HfTiNiSi2 (space group I-4m2)
functional: PBEsol
lowest optical-branch frequency at the BZ center (negative for an imaginary mode): 67.85 1/cm

Cd5S2Se2Te (space group Cm), I substituting for Te, 1 in 4
functional: PET-OMat-S (machine-learned potential)
energy of substitution: -0.07 eV